First-principles data

spinel Li2MoO4 | SevenNet-l3i5 (machine-learned potential) | G_Hill: 31.12 GPa | Hill Young's modulus EH: 81.65 GPa | C11: 100.4 GPa | C12: 58.20 GPa | C44: 40.39 GPa | ν_VRH: 0.312
tetragonal LiMoNaO4 (I-4) | G0W0+BSE | binding energy Eb of the lowest-energy direct exciton: 3.533 eV | lowest optically allowed excitonic transition energy: 4.938 eV | refractive index at λ = 589 nm from the Bethe–Salpeter equation: 1.643